Compound, System, Method, Remark, Result
reaction Al(CH3CH(CH2)CH3)Cl* → AlCl* + CH3CH(CH2)CH3* on Al/Cu-terminated η2-CuAl(001) (axes b < c < a), -, harmonic transition-state theory on r2SCAN+rVV10//rev-vdW-DF2, the same calculation in rev-vdW-DF2 missed its lab check on barriers; the saddle has no imaginary mode on a rigid slab, "200 °C forward rate constant, log10(k/s⁻¹) 4.6; 300 °C forward rate constant, log10(k/s⁻¹) 6.0; 400 °C forward rate constant, log10(k/s⁻¹) 7.0; log10 of the reverse rate coefficient in s⁻¹ per surface site at 300 °C, for unit coverages of the reacting species 6.9"
the reaction HfCpCl2* → HfCl2* + (Cp)* on Si-terminated HfSi(210) (axes b < c < a), -, harmonic transition-state theory on RPBE//rev-vdW-DF2, DFT didn't follow the whole path, "200 °C forward rate constant, log10(k/s⁻¹) -2.7; 300 °C forward rate constant, log10(k/s⁻¹) 0.1; 400 °C forward rate constant, log10(k/s⁻¹) 2.1; log10 of the reverse rate coefficient in s⁻¹ per surface site at 300 °C, for unit coverages of the reacting species 8.2"
reaction MoO2(acac)2* → MoO2(acac)* + acac* on Mo(110) precovered with 14.3 Zn per nm², "1.75 nm² cell, acac: acetylacetonate", harmonic transition-state theory on RPBE//rev-vdW-DF2, "DFT didn't follow the whole path; may be too fast, as any rise to the separated fragments isn't counted; the reactant is unbound in this method, so this means little", "200 °C forward rate constant, log10(k/s⁻¹) 0.9; 300 °C forward rate constant, log10(k/s⁻¹) 3.1; 400 °C forward rate constant, log10(k/s⁻¹) 4.7"
reaction RuCp2* → Ru(cyclo[CCHCHCHCH])(Cp)* + H* on Al-terminated RuAl(100) precovered with 16.1 H per nm², in-plane cell area 1.61 nm², harmonic transition-state theory on r2SCAN+rVV10//rev-vdW-DF2, "the same calculation in rev-vdW-DF2 missed its lab check on clean surfaces' barriers; the barrier may be too high, as the path starts above the reactants' lowest state; the barrier may be too low, as DFT didn't follow the whole path; may be too fast, as any rise to the separated fragments isn't counted", "200 °C forward rate constant, log10(k/s⁻¹) 6.2; 300 °C forward rate constant, log10(k/s⁻¹) 7.4; 400 °C forward rate constant, log10(k/s⁻¹) 8.2"
Rh(hfac)(CO)2(ads) → Rh(CF3C(O)CC(CF3)O)(CO)2(ads) + H(ads) on Rh(111) bearing 10.2 Si atoms per square nanometre, "1.57 nm² cell, hfac: hexafluoroacetylacetonate", harmonic transition-state theory on rev-vdW-DF2, "this method missed its lab check on clean surfaces' barriers; the surface itself rearranges; the barrier may be too high, as the path starts above the reactants' lowest state; may be too fast, as any rise to the separated fragments isn't counted", "200 °C forward rate constant, log10(k/s⁻¹) 7.0; 300 °C forward rate constant, log10(k/s⁻¹) 8.1; 400 °C forward rate constant, log10(k/s⁻¹) 8.8"
reaction Si3H8* → SiH3SiH2* + SiH3* on Ru/Si-terminated CsCl-type RuSi(110) precovered with 3.1 PF3 per nm², in-plane cell area 0.97 nm², harmonic transition-state theory on rev-vdW-DF2, "this method missed its lab check on clean surfaces' barriers; an adsorbate has partly split; it may split as it lands; the saddle has no imaginary mode on a rigid slab; the barrier may be too low, as DFT didn't follow the whole path", "200 °C forward rate constant, log10(k/s⁻¹) 1.3; 300 °C forward rate constant, log10(k/s⁻¹) 3.2; 400 °C forward rate constant, log10(k/s⁻¹) 4.6"
reaction Ru(CH2CHCHCH2)(PhEt)* → Ru(cyclo[C(CHCH3)CHCHCHCHCH])(CH2CHCHCH2)* + H* on Ru(0001) precovered with 7.5 NH per nm², "1.59 nm² cell, PhEt: ethylbenzene", harmonic transition-state theory on r2SCAN+rVV10//rev-vdW-DF2, "the same calculation in rev-vdW-DF2 missed its lab check on clean surfaces' barriers; an adsorbate's ring lies on the surface, and has nearly left its metal; the layer has a lower arrangement that the search missed; may be too fast, as any rise to the separated fragments isn't counted", "200 °C forward rate constant, log10(k/s⁻¹) 7.8; 300 °C forward rate constant, log10(k/s⁻¹) 8.6; 400 °C forward rate constant, log10(k/s⁻¹) 9.2"
formation of Ir(CO)3* and CH2CHCH2* from Ir(CH2CHCH2)(CO)3* on iridium (111) precovered with NH at an areal density of 5.6 × 10¹⁴ cm⁻², in-plane cell area 1.61 nm², harmonic transition-state theory on optB88-vdW//rev-vdW-DF2, "the same calculation in rev-vdW-DF2 missed its lab check on clean surfaces' barriers; a bond is so stretched that an adsorbate may be little more than its pieces; a ligand is bound by another atom than usual; the layer rearranges into a higher form than its reference, and a lower one may exist; an adsorbed state may be short-lived; the layer has a lower arrangement that the search missed; the barrier may be far too high, as the path may not begin at the reactant's lowest pose; the search may have missed a lower arrangement of the layer; the barrier may be far too high, as the top wasn't joined to the reactant; no saddle, as the path falls straight to the products; may be too fast, as any rise to the separated fragments isn't counted", "200 °C forward rate constant, log10(k/s⁻¹) 2.6; 300 °C forward rate constant, log10(k/s⁻¹) 4.3; 400 °C forward rate constant, log10(k/s⁻¹) 5.5"
surface reaction SiH2Cl2* → SiHCl2* + H* on silicon-terminated NiSi2(111) precovered with 5.2 CH2CHCH2/nm², in-plane cell area 1.15 nm², harmonic transition-state theory on rev-vdW-DF2, "this method missed its lab check on clean surfaces' barriers; the surface itself rearranges; the layer has a lower arrangement that the search missed; the barrier may be too high, as the path starts above the reactants' lowest state; the layer rearranges into a higher form than its reference, and a lower one may exist; the search may have missed a lower arrangement of the layer", "200 °C forward rate constant, log10(k/s⁻¹) -6.7; 300 °C forward rate constant, log10(k/s⁻¹) -3.5; 400 °C forward rate constant, log10(k/s⁻¹) -1.3; log10 of the reverse rate coefficient in s⁻¹ per surface site at 300 °C, for unit coverages of the reacting species -2.6"
reaction Hf(MeCp)(NH)* → Hf(NH)* + (MeCp)* on Hf/N-terminated HfN(100), -, harmonic transition-state theory on r2SCAN+rVV10//rev-vdW-DF2, "the same calculation in rev-vdW-DF2 missed its lab check on barriers; close to its periodic image, so may depend on the cell's size", "200 °C forward rate constant, log10(k/s⁻¹) -7.4; 300 °C forward rate constant, log10(k/s⁻¹) -4.0; 400 °C forward rate constant, log10(k/s⁻¹) -1.7; log10 of the reverse rate coefficient in s⁻¹ per surface site at 300 °C, for unit coverages of the reacting species 4.9"
reaction AlH2I* → AlHI* + H* on Al-terminated D023-ZrAl3(110), -, harmonic transition-state theory on RPBE//rev-vdW-DF2, -, "200 °C forward rate constant, log10(k/s⁻¹) 10.1; 300 °C forward rate constant, log10(k/s⁻¹) 10.7; 400 °C forward rate constant, log10(k/s⁻¹) 11.1; log10 of the reverse rate coefficient in s⁻¹ per surface site at 300 °C, for unit coverages of the reacting species 11.6; common logarithm of the reaction probability per molecule striking the surface from the gas at 300 °C 0.0"
"SiH2Cl2* dissociation to SiHCl2* + H* over I-precovered (5.9 nm⁻²), Si-terminated C54-TiSi2(111)", in-plane cell area 1.36 nm², harmonic transition-state theory on r2SCAN+rVV10//rev-vdW-DF2, "the same calculation in rev-vdW-DF2 missed its lab check on clean surfaces' barriers; the surface itself rearranges; the layer rearranges into a lower form than its reference; the layer has a lower arrangement that the search missed; counts from the reactant's rearranged layer; the top may be too high, as its layer is in a higher form than the reactant's", "200 °C forward rate constant, log10(k/s⁻¹) 0.2; 300 °C forward rate constant, log10(k/s⁻¹) 2.2; 400 °C forward rate constant, log10(k/s⁻¹) 3.6"